First-principles data

| Crystal | Space group | System | Theory | Remark | Result |
|---|---|---|---|---|---|
| fluorosilicate glass (SiOF) with 7 atomic percent fluorine (model composition Si36F8O68) | - | reaction Si-F + HCl → Si-Cl + HF of one molecule with one Si-F bond, single 1.58 Å bond chosen as typical, d(Si–F) = 1.58 Å and d(Si–O) = 1.60, 1.60, 1.62 Å at the attacked Si, leaving F coordinated to 1 Si | transition-state theory on r2SCAN+rVV10 | not checked against measurements; the glass is a bond-switching model; no tunnelling or back reaction | log10 of the frequency factor in s⁻¹ at 900 °C, zero-point term included 11.4 |
| dimolybdenum nitride (Mo2N) | I4_1/amd | silicon replacing molybdenum | PBEsol on r2SCAN geometries | not checked against measurements; the host's order may not be its lowest; the perfect host can distort, which makes this less sure; may not be converged with the cell's size | defect formation energy of dissolved Si, chemical potentials fixed by bulk Si and bulk Mo 0.45 eV |
| adsorbed SiH3Br on Si-terminated tetragonal MoSi2(112) | - | - | detailed balance with unit sticking on r2SCAN+rVV10//rev-vdW-DF2 | the same calculation in rev-vdW-DF2 missed its lab check on binding energies | log10 of the thermal desorption rate constant k_des in s⁻¹ at 200 °C 11.5; log10 of the thermal desorption rate constant k_des in s⁻¹ at 300 °C 12.0; log10 of the thermal desorption rate constant k_des in s⁻¹ at 400 °C 12.4 |
| gaseous BMe2(OAc) | - | name: (acetato)dimethylborane | PBE0-D3(BJ)//ωB97X-D3(BJ) | not checked against measurements | vertical ionization energy 10.43 eV; adiabatic ionization potential 9.25 eV |
| NbCl5 + AsH3 dissociation channel of the isolated NbCl5(AsH3) molecule | - | - | B2GP-PLYP-D3(BJ)//ωB97X-D3(BJ) | not checked against measurements | BDE at 0 K 0.59 eV |
| an isolated pair of neutral Cu and Ir atoms | - | lowest electronic state found, head-on collision, by centre-of-mass energy | scalar-relativistic Hartree-Fock | not checked against measurements | turning-point distance for a collision energy of 300 eV 0.871 Å; turning-point distance for a collision energy of 1000 eV 0.656 Å; turning-point distance for a collision energy of 3000 eV 0.4823 Å |
| gaseous AlCl2(NHMe) | - | name: dichloro(methylamido)aluminium | B2GP-PLYP-D3(BJ)//ωB97X-D3(BJ) | - | vertical ionization energy 9.52 eV |
| cobalt disilicide (CoSi2) | Fm-3m | C1 (fluorite) structure, fully relaxed tensile deformation in the [111] direction | PBEsol | not checked against measurements; in r2SCAN an instability sets in before the peak | nominal tensile strain at the stress maximum 30 % |
| Li2CuAs | P6_3/mmc | r2SCAN-optimized geometry | r2SCAN + Boltzmann transport with a constant mean free path | not checked against measurements | Δρ_⊥/ρ_0 (orbital, averaged over three axes, Bλ = 100 T·nm) 3.7 %; Δρ_⊥/ρ_0 (orbital, averaged over three axes, Bλ = 1000 T·nm) 76 %; orbital Δρ/ρ (B ∥ I, three-axis average, Bℓ = 100 T nm) 0.19 %; orbital Δρ/ρ (B ∥ I, three-axis average, Bℓ = 1000 T nm) 3.2 % |
| quartz (silicon dioxide) | P3_221 | carbon replacing oxygen, charge -1, spin 1/2, about C1 symmetry, nucleus: O with 2 Si at 1.61 to 1.66 Å, 2.77 Å from the atom with the most spin | PBEsol on HSE06 geometries | - | isotropic ¹⁷O HFCC -2.36 MHz; ¹⁷O axial hyperfine parameter b with A∥ = a + 2b -3.19 MHz; ¹⁷O quadrupolar coupling constant C_Q -4.52 MHz; integrated spin magnetization in the atom's Voronoi volume 0.018 electrons |
| amorphous phase of In-Ga-Zn-O with 1:1:2 cation stoichiometry | - | Zn atom (bonded to 4 O; to 5 O without the defect; 2.32 Å from the defect) at interstitial H (charge +1; as a hydroxyl; nearest metals Zn at 2.3 Å, Zn at 2.6 Å, Zn at 2.6 Å, In at 2.7 Å and In at 2.8 Å) | LAK on r2SCAN geometries | such values missed their lab check; a learned potential made the glass; the sign means little, as η is near 1 | C_Q (e²qQ/h) of ⁶⁷Zn -31.1 MHz |
| one Xe atom on free-standing monolayer h-BN with a triangular nine-atom hole (six B and three N) whose 9 rim atoms each carry one H | - | - | HSE06-D3(BJ) on r2SCAN+rVV10 geometries | r2SCAN+rVV10 missed its lab check on the few such cases measured; partly strain, at r2SCAN+rVV10's lattice constant | E_TS − E_sheet − E_gas for permeation 0.36 eV; energy difference between the permeation transition state and the physisorbed state 0.60 eV |